A (001) film of TiMo (about 10 Å thick ({211} on the underlying cubic axes)) was studied in GGA-PBE, where its average DOS within approximately ±0.2 eV of the Fermi level equals 1.344 states/eV per atom.
Within GGA-PBE, ScCu3 in I4/mmm is found to have an average DOS within approximately ±0.2 eV of the Fermi level of 0.474 states/eV per atom and an average Fermi velocity of 4.972 10⁵ m/s.